At the r2SCAN+D4 level, the (010) surface of Zn3SeTe2 (Cc) (12.6 Å film) shows an ionization potential of 5.49 eV.

At the PBEsol level, the (100) surface plane of lutetium copper oxide LuCuO₃ (Pnma, #62) (9.1 Å film) shows a CBM depth below vacuum of 5.82 eV.

According to HSE06, In₂PSb(010) (P2₁/m, #11) (11.0 Å film) has a workfunction of 4.27 eV.

At the r2SCAN+SOC level, Ta₆WMo intermetallic (I4/mmm, #139) shows a density of states within about 0.2 eV of the Fermi energy of 1.070 states/eV per atom.

According to HSEsol, substitutional germanium on the tin site (site 2 of 2) in cadmium tin selenide CdSn₃Se₄ (P4/mmm, #123) (1 in 12) (remark: doubtful: the cells may differ in a second way, such as a distortion that only some of them made, so their differences needn't come from the stated change) has a density of states within about 0.4 eV of the Fermi energy of 0.027 states/eV per atom.

At the vdW-DF-cx level, a neutral Ga vacancy (site 2 of 6) in InGa6AlP8 (P1) (32-atom cell, from the pure elements) (remark: doubtful: it includes the strain energy of another functional's geometry) shows a formation energy of 2.74 eV.

At the r²SCAN level, Mg₂Cd₃Se₂Te₃(010) (Imm2, #44) (6.7 Å film) shows a theoretical Eg of 1.90 eV.

At the r²SCAN level, a neutral oxygen vacancy (site 1 of 2) in cesium cobalt oxide CsCo₃O₆ (C2/m, #12) (30-atom cell, from the pure elements) shows a formation energy of 2.67 eV.

According to DD-RSH-CAM, a neutral oxygen interstitial defect in RbPbSbCl₆ (P312, #149) (27-atom cell) (remark: doubtful: the step to a band edge, which was taken from another method's bands, may not hold here) has a theoretical width of the largest electronic gap close to EF of 5.238 eV and a theoretical highest occupied to lowest unoccupied eigenvalue gap of 5.238 eV.

At the HSE06 level, the (100) surface of HgSe (Pmmn) (10.8 Å film) shows a CBM depth below vacuum of 4.72 eV.

At the PBEsol level, a neutral silver vacancy (site 4 of 5) in Ag₁₂Zn₃Ga intermetallic (P4/mmm, #123) (32-atom cell) shows a density of states within about 0.4 eV of the Fermi energy of 0.276 states/eV per atom.

When Pt (Fm-3m) is measured, the work function is 5.5 eV (single crystal, (110) face). According to r²SCAN, Pt(110) (I4/mmm, #139) (16.6 Å film) has a workfunction of 5.61 eV.

According to HSE06, the lead titanium niobium oxide Pb₂TiNbO₆ (P4/mmm, #123) has a density of states within about 0.4 eV of the Fermi energy of 0.212 states/eV per atom.

At the HISS level, substitutional bismuth on the lead site (site 2 of 2) in actinium iron lead oxide AcFePb₂O₆ (R3, #146) (1 in 6) (remark: doubtful: the moment doesn't fit the electron count, so bands are partly filled on this k-mesh) shows a theoretical width of the largest electronic gap close to EF of 1.659 eV, a theoretical highest occupied to lowest unoccupied eigenvalue gap of 0.000 eV, a cell spin magnetic moment of 14.5 Bohr magnetons and a highest spin magnetic moment among all atomic sites of 4.234 Bohr magnetons.

According to WC, substitutional rhenium on the nickel site in L10 NiFe (25% Re) (remark: doubtful) has a density of states within about 0.4 eV of the Fermi energy of 1.012 states/eV per atom, a degree of spin polarisation around EF of -14.78 %, a cell spin magnetic moment of 8.964 Bohr magnetons and a highest spin magnetic moment among all atomic sites of 2.069 Bohr magnetons.

At the vdW-DF2 level, the (101) surface plane of Sc₅Ru₄In intermetallic (P4/mmm, #123) (6.3 Å film) shows a workfunction of 3.31 eV.